First-principles data

ωB97M-V//ωB97X-D3(BJ) predicts that the gas-phase dissociative electron attachment e⁻ + Zn(OtBu)2 → Zn(OtBu) + OtBu⁻ (remark: not checked against measurements) has a thermochemical threshold energy at 0 K of 1.93 eV.
PBE0-D3(BJ)//ωB97X-D3(BJ) predicts that the gas-phase dissociative electron attachment e⁻ + SnCl2(OiPr) → SnCl(OiPr) + Cl⁻ (remark: not checked against measurements) has a thermochemical threshold energy at 0 K of -1.62 eV.